First-principles data

Cs₄Np₂O₉Rb₂ (Cmmm); r2SCAN; volume 22.2 Å³/atom
GaMgY (P-62m); r2SCAN; net moment 0.00 μB/atom